| crystal | space group | case | functional | remark | result |
|---|---|---|---|---|---|
| clean m-ZrO2(-111) | - | N atom (bonded to 2 C and Zr; one of 2 alike) of intact adsorbed Zr(NEtMe)4, θ = 0.75 nm⁻² | r²SCAN ΔSCF on r²SCAN+rVV10 geometries | not checked against measurements | N 1s binding energy shift relative to N bonded to 2 C and Zr in gas-phase TEMAZ -0.49 eV; initial-state part of the N 1s shift (relative to N bonded to 2 C and Zr in gaseous Zr(NEtMe)4) 0.46 eV; final-state (screening) part of the N 1s shift (relative to N bonded to 2 C and Zr in gaseous Zr(NEtMe)4) -0.95 eV |
| bixbyite In2O3 | Ia-3 | Sn on In's site next to a vacancy of In, on the In site with 6 O neighbours at a mean 2.18 Å and the In site with 6 O neighbours at a mean 2.19 Å, net spin 2 μB at charge +2 and 1 μB at charge +1 | HSE06 | such values missed their lab check | structural relaxation energy of the q = +2 state from the atomic positions of the q = +1 state 0.84 eV; electron–phonon coupling strength (Huang–Rhys factor) in charge state +2, from the geometry of charge state +1 26; effective vibrational quantum ħΩ at charge +2 along the generalized coordinate Q between charge states +2 and +1 27 meV; structural relaxation energy of the q = +1 state from the atomic positions of the q = +2 state 1.09 eV; electron–phonon coupling strength (Huang–Rhys factor) in charge state +1, from the geometry of charge state +2 31; effective vibrational quantum ħΩ at charge +1 along the generalized coordinate Q between charge states +2 and +1 31 meV |
| gaseous BaH2 | - | name: barium dihydride | binary-encounter-Bethe (BEB) theory on G0W0 levels//ωB97X-D3(BJ) | not checked against measurements; too low, as an outer core shell is left out | energy of the electron-impact ionisation cross-section maximum 34 eV |
| tetragonal Ti2CN | #141 | Pt(C), alloy with an ordered atomic arrangement | PBEsol on r²SCAN geometries | not checked against measurements | heat of solution of platinum (references: bulk Pt, diamond-phase carbon) 4.91 eV |
| a shorted capacitor of polar (Pca21) Hf0.5Zr0.5O2 (001) between O-ended RuO2(100) electrodes | - | 8 cation planes thick, ordered alloy, rutile RuO2 strained to fit the film, abrupt single-domain model, polarization counted from cubic fluorite, with 1 O added for each outermost cation at its top interface, polarized away from the top interface | TASK on r²SCAN+rVV10 geometries | not checked against measurements; sensitive to spin | through-thickness electric field in the film (positive along P, negative against it) -11.2 MV/cm |
| polar Pca2₁ Hf0.5Zr0.5O2 with cation-site fractions of 3.12% Sr and 6.25% Ta | - | fully relaxed, single Zr15Hf14Ta2SrO64 SQS | HSE06 | not checked against measurements | theoretical energy gap (counting any defect levels) 5.30 eV |
| beta-Si3N4 | - | O(i)–Hf(Si), charge 0, atom: O with 1 N at 1.49 Å and 1 Hf at 2.03 Å, part of the defect | HSE06 ΔSCF on r²SCAN geometries | such values missed their lab check | O 1s core-level binding energy shift relative to substitutional O on the N site in charge state +1 -2.55 eV |
| TiN(111) surface with every next-layer N site occupied by NH | - | reaction N-H* + AlMe3 → N-AlMe2* + CH4 (first ligand exchange), 0.93 nm² supercell | transition-state theory on r²SCAN+rVV10 | this method missed its lab check on barriers | log₁₀ of the first-order rate constant for reaction from the adsorbed state, in s⁻¹, at 300 °C 7.3; log₁₀ of the first-order rate constant for reaction from the adsorbed state, in s⁻¹, at 400 °C 8.0 |
| the aqueous cleavage of the Ge-H bond of GeH(GeH3)2-H (a cluster model of germanium) by NH2O⁻ | - | 3 further explicit waters, etchant at 1 mol/L, associative path | LC-ωPBE-D3(BJ)/SMD//B3LYP-D4 | this method missed its lab check; ωB97M-V's barriers for Ge and SiGe are far above those from measured etch rates | largest free energy barrier at 25 °C measured from the reactants or any preceding minimum 125.3 kJ/mol; base-10 logarithm of the per-bond Eyring rate in s⁻¹ at 25 °C and an etchant concentration of 1 mol L⁻¹ -9.2 |
| amorphous 3:1:2 indium-gallium-zinc oxide | - | O atom (bonded to 3 In and 1 Zn; 2.72 Å from the defect) at interstitial H (charge -1; as H on metal; nearest metals In at 1.9 Å, In at 2.0 Å, Zn at 2.3 Å, Zn at 2.8 Å and In at 3.2 Å) | r2SCAN | such values missed their lab check; a learned potential made the glass; usually not the lowest form at this charge | ¹⁷O NMR quadrupolar coupling parameter C_Q 3.78 MHz; quadrupolar asymmetry parameter ηQ 0.63 |
| anatase (TiO2) | - | Zn(Ti), charge 0, atom: Zn with 5 O at 1.94 to 2.15 Å, part of the defect | r²SCAN ΔSCF | such values missed their lab check, which had only other elements; metastable, as the same atoms form a lower defect | Zn 2p core-level binding energy shift relative to substitutional Zn on the Ti site in charge state -2 0.47 eV; initial-state Zn 2p binding-energy shift with respect to the Zn_Ti defect with charge -2 0.53 eV; Zn 2p XPS shift due to final-state effects (referenced to zinc substituting for titanium in the -2 charge state) -0.06 eV |
| protonolysis reaction SiF(OCH3)3(g) + HF(g) → SiF2(OCH3)2(g) + CH3OH(g) | - | - | ωB97X-D3(BJ) | - | entropy of activation at 298 K with respect to the free reactants (singlet channel, 1 bar standard state) -158.5 J/(mol K); zero-point energy correction to the activation enthalpy from separated reactants (singlet pathway) 6.2 kJ/mol |
| reaction Rh(acac)(cod)* + O* → Rh(cod)* + CH3C(O)2CHC(CH3)O* on Rh(111) precovered with 7.6 O per nm² | - | 1.57 nm² cell, acac: acetylacetonate, cod: 1,5-cyclooctadiene | r²SCAN+rVV10//rev-vdW-DF2 | the same calculation in rev-vdW-DF2 missed its lab check on clean surfaces' barriers; the layer rearranges into a higher form than its reference, and a lower one may exist; the layer has a lower arrangement that the search missed; the barrier may be too high, as the path starts above the reactants' lowest state; the search may have missed a lower arrangement of the layer; the barrier may be too low, as DFT didn't follow the whole path; DFT didn't follow the whole path; the slab's lower magnetic state isn't used | activation barrier with respect to the separately adsorbed reactants 1.70 eV |
| 4H-SiC | #186 | O(i)–H(i), μ_tot(q = 0) = 1 μB, μ_tot(q = -1) = 0 μB, q = -1 in a metastable atomic configuration | HISS | one charge is never the lowest (negative U); such values missed their lab check | PL FWHM (0 K, hole capture, initial charge -1) 0.45 eV |
| elementary step Mo(cyclo[CCHCHCHCH])(CO)2(NO)(ads) → Mo(CO)2(NO)(ads) + cyclo[CCHCHCHCH](ads) on the Mo(321) surface | - | - | r²SCAN+rVV10//rev-vdW-DF2 | the same calculation in rev-vdW-DF2 missed its lab check; an adsorbate's ring lies on the surface, and has nearly left its metal | forward activation barrier from the adsorbed reactant 1.37 eV |
| gaseous NbCp(CO)4 | - | 10 Pa in N2 carrier gas at 100 Pa | unimolecular rate theory on PBE0-D3(BJ) | the same calculation in ωB97M-V missed its lab check on main-group rates; the fastest channel needs a change of spin, so may be far slower; a ground state's spin is unsure | upper bound on the total one-step unimolecular decomposition rate constant, as log10(k/s⁻¹), at 100 °C -9.1; upper bound on the total one-step unimolecular decomposition rate constant, as log10(k/s⁻¹), at 200 °C -3.1; upper bound on the total one-step unimolecular decomposition rate constant, as log10(k/s⁻¹), at 300 °C 0.7; upper bound on the total one-step unimolecular decomposition rate constant, as log10(k/s⁻¹), at 400 °C 3.5; temperature at which the upper bound on the total single-step unimolecular decomposition rate constant reaches 0.01 s⁻¹ 225 °C |
| amorphous 2:1:2 indium-gallium-zinc oxide | - | In atom (bonded to 5 O; 3.66 Å from the defect) at interstitial H (charge +1; as a hydroxyl; nearest metals Ga at 2.4 Å, Zn at 2.4 Å, Ga at 2.9 Å, Zn at 3.0 Å and In at 3.3 Å) | r2SCAN | such values missed their lab check, which had only other elements; a learned potential made the glass | nuclear quadrupole interaction constant C_Q(¹¹⁵In) 123 MHz; quadrupolar asymmetry parameter ηQ 0.62 |
| Li/Ti co-doped rocksalt GaN with 8.33% Li and 16.7% Ti on the cation sites | - | fully relaxed, single Ga36Ti8Li4N48 SQS | r²SCAN+rVV10 | - | effective coordination number around N 5.8; average first-shell bond length of N 2.099 Å |
| Ni2Si | Pnma | free-standing 0.37 nm thick (010) film, 2 atomic layers | PBEsol on rescaled r²SCAN geometries | this method missed its lab check on elements' work functions | workfunction ϕ 4.89 eV |
| beta-Ga2O3 | - | Zn(Ga)–In(Ga), charge 0, spin 1/2, on the Ga site with 4 O at a mean 1.84 Å and the Ga site with 6 O at a mean 2.00 Å, about Cs symmetry, nucleus: O with 3 Ga at 1.84 to 1.92 Å, 2.78 Å from the atom with the most spin, mean of 2 alike | HSE06 | - | isotropic ¹⁷O hyperfine constant A_iso -2.54 MHz; anisotropic ¹⁷O hyperfine coupling constant b (A∥ = a + 2b) -3.93 MHz; e²qQ/h for ¹⁷O 6.85 MHz; electric field gradient asymmetry parameter 0.11; N↑ − N↓ in the atom's Voronoi cell 0.019 electrons; s-orbital spin population in the atom's PAW sphere 0.001 electrons |
| tetragonal HfSiO4 | #141 | P(Si)–La(Hf), minimum-energy configuration at every charge state | HSE06 | its two charges lie on unlike sites or axes; not checked against measurements | charge-state transition level (0/-2) referenced to the VBM 5.96 eV; pressure coefficient of ε(0/-2) − EV 23 meV/GPa; shift per unit pressure of the (0/-2) trap depth measured from the conduction band edge, EC − ET 2 meV/GPa |
| Pt adatom on single-layer 1T-SnS2 | - | - | HSE06//r²SCAN+rVV10 | the same calculation in r2SCAN+rVV10 missed its lab check on barriers | surface migration energy by the hopping mechanism, easiest direction 1.811 eV |
| MgZnSe2 | P-4m2 | Sc on Mg's site, an ordered alloy | r²SCAN+rVV10 with HSE06 band edges + a polaron self-interaction correction | this method missed its lab check on levels | no-phonon line energy for hole trapping by the defect in charge state 0 2.47 eV; dFC (hole capture, initial charge state 0) 0.30 eV; average phonon energy for hole capture in charge state 0 27 meV; lower bound to the Huang-Rhys S factor for hole capture at a centre in charge state 0 11.2; ΔEb (classical, nonradiative hole capture, q = 0) 3.91 eV; PL FWHM (300 K, hole capture, initial charge 0) 0.31 eV |
| gas-phase dissociative electron attachment e⁻ + YCl2(NEt2) → YCl(NEt2)⁻ (rearranged) + Cl | - | - | B2GP-PLYP-D3(BJ)//ωB97X-D3(BJ) | not checked against measurements | thermochemical onset at 0 K 4.43 eV |